MgMnO3 ilmenite was studied in GGA-PBEsol (remark: not the ground state), where its softest optical mode frequency at q = 0 (negative if unstable) equals 246.7 1/cm.
CsHO in Cmc21 (+1.5% isotropic strain within the (001) plane) was studied in DFT-LDA, where its mean atomic volume equals 16 Å³/atom.